At the r2SCAN+SOC level, Ca2CdAg (P4/mmm) (remark: doubtful: it includes the strain energy of another functional's geometry) shows a mixing energy relative to CaAg and CaCd in the Pm-3m structure of 18.66 meV/atom.